First-principles data

Formula; Space group; Method; E(lowest collinear) − E(noncollinear) [meV per magnetic atom]; Energy gain of noncollinear order at fixed geometry [meV per magnetic atom]; Energy gain of noncoplanar order over the lowest coplanar or collinear state [meV per magnetic atom]; Energy gain ΔE of the lowest spin order identified, collinear or noncollinear, vs. the candidate's own order [meV per magnetic atom]; Angle between moments on the nearest non-collinearly aligned neighbours [degrees]; net magnetisation per magnetic atom with non-collinear spins allowed [Bohr magnetons]
MoFe2O6; R3m; r²SCAN; 12.2; 22.7; 0.0; 12.2; 120; 0.00